DFT results

Ni(cyclo[C(CHCH3)CHCHCHCH]) adsorbed on Ni/Si-terminated NiSi(111) by rev-vdW-DF2 -> shortest Ni-Si distance (adsorbate Ni, surface Si) 2.31 Å, d_min(Ni_ads-Ni_surf) 2.54 Å, shortest C-Si distance (adsorbate C, surface Si) 1.97 Å, maximum C-C bond length within the adsorbate 1.53 Å, maximum Ni-C bond length within the adsorbate 2.24 Å
NiF adsorbed on the Si-terminated NiSi₂(111) surface by rev-vdW-DF2 -> shortest Ni-Si distance (adsorbate Ni, surface Si) 2.28 Å, d_min(Ni_ads-Ni_surf) 2.64 Å, length of the Ni–F bond in the adsorbed state 1.82 Å